Computed values

r2SCAN run on Pd8Ga2Al [Immm] finished: C_abs/V of a small sphere in water (400–700 nm) = 17 μm²/μm³, C_abs/V of a small sphere in water (700–1350 nm) = 5.0 μm²/μm³
r2SCAN run on Nb2IrSi2 [C2/m] finished: C_abs/V of a small sphere in water (400–700 nm) = 11 μm²/μm³, C_abs/V of a small sphere in water (700–1350 nm) = 4.0 μm²/μm³